We ran DFT (PBEsol) on a substitutional arsenic impurity at the tin site (site 1 of 2) in orthorhombic CsRbMgSn [Amm2, no. 38] (1 out of 8) and found that its calculated energy of the lowest unoccupied state relative to the highest occupied state is 0.000 eV.
We ran HISS+SOC on a 2D form of monoclinic Bi$_{5}$SbS$_{3}$Te$_{6}$ [Cm, no. 8] (1 monolayer) (remark: doubtful) and found that its ionization potential (IP) is 5.53 eV.
When monoclinic Ba$_{3}$Pd$_{3}$Cu [C2/m, no. 12] is calculated with HSE06 hybrid DFT, the DOS within ~0.4 eV of E$_{F}$ is 0.301 states/eV per atom.
We ran DFT (PBEsol) on a substitutional zinc impurity at the copper site in trigonal Rh$_{2}$Cu [P$\bar{3}$m1, no. 164] (1 out of 9) and found that its DOS within ~0.4 eV of E$_{F}$ is 1.165 states/eV per atom.
When Ga substituting for S in K2SCl6 [C2/m] (1 in 4) is calculated with r2SCAN meta-GGA, the lattice constant a is 11.89 Å, the length of lattice vector b is 6.866 Å, the lattice parameter c is 6.868 Å, the mean distance between the dopant and its 6 nearest neighbours is 2.374 Å and the atomic volume change ΔΩ/Ω$_{0}$ is -0.481 %.
We ran HSE06 hybrid DFT on triclinic Hf$_{2}$ZrC$_{3}$ [P$\bar{1}$, no. 2] and found that its DOS within ~0.4 eV of E$_{F}$ is 0.102 states/eV per atom.
We ran DFT-LDA on a neutral zinc-on-cadmium antisite defect (next to 4 S) in rhombohedral Cd$_{2}$Zn$_{5}$S$_{6}$Se [R3m, no. 160] (42-atom cell, μ$_{i}$ = μ$_{i}$(pure element)) (remark: doubtful: it includes the strain energy of another functional's geometry) and found that its ΔE$_{f}$ is -0.25 eV.
When a neutral O vacancy (site 1 of 4) in Ga2Ti2O7 [P21/c] (44-atom cell, from the pure elements) is calculated with HSE06 hybrid DFT (remark: doubtful: it includes the strain energy of another functional's geometry), the ΔE$_{f}$ is 5.41 eV.
When the (11$\bar{2}$0) face of trigonal CaBi$_{2}$O$_{6}$ [P$\bar{3}$1m, no. 162] (slab thickness = 11.1 Å) is calculated with HSE06 hybrid DFT, the specific surface energy is 1.05 J/m^2.
We ran HSE06 hybrid DFT on the (110) face of orthorhombic MgZr$_{3}$Pt$_{2}$PdAl$_{2}$ [Amm2, no. 38] (slab thickness = 3.5 Å) (remark: doubtful: this k-mesh is coarse for a metal) and found that its ionization potential (IP) is 3.80 eV.
When the (10$\bar{1}$0) face of hexagonal Sr$_{6}$RhGa$_{2}$ [P$\bar{6}$2m, no. 189] (slab thickness = 15.3 Å) is calculated with r2SCAN meta-GGA, the avg. NN distance r$_{NN}$ is 3.192 Å, the height difference between the highest and lowest nuclei in the film is 15.27 Å and the shortest interatomic distance d$_{min}$ is 2.996 Å.
When the (100) face of tetragonal YOs$_{2}$Si$_{2}$ [I4/mmm, no. 139] (slab thickness = 8.2 Å) is calculated with r2SCAN meta-GGA, the electron work function is 4.56 eV.
We ran TM on tetragonal Rb$_{2}$GeBr$_{2}$I$_{2}$ [I4/mmm, no. 139] and found that its calculated direct gap E$_{g}$,dir is 1.319 eV.
We ran PBEsol+SOC on the (100) face of tetragonal UCuPO [P4/nmm, no. 129] (slab thickness = 3.7 Å) (remark: doubtful: the cells may be in different spin or electronic states, so their differences needn't come from the stated change) and found that its DOS within ~0.2 eV of E$_{F}$ is 1.284 states/eV per atom, its max. atomic spin moment m$_{s}$ is 1.574 μB and its magnitude of the largest atomic orbital magnetic moment is 1.797 μB.
We ran DFT (PBEsol) on a neutral Ni vacancy (site 2 of 3) in Ni5Ga6 [C2/m] (33-atom cell, Ni-rich) (remark: doubtful: it relaxed to a cell whose proportions differ from the given one's by over 8%) and found that its ΔE$_{f}$ is 0.71 eV.
We ran HSE06 hybrid DFT on a neutral vanadium-on-tellurium antisite defect (next to 3 Mn) in a sheet of VMn$_{3}$Te$_{8}$ (calculated in a cell of 36 atoms) and found that its electron work function is 5.11 eV.